Simulation summary

Within r²SCAN+rVV10, SiSCl in P-1 is found to have a volume of 26.2 Å³ per atom.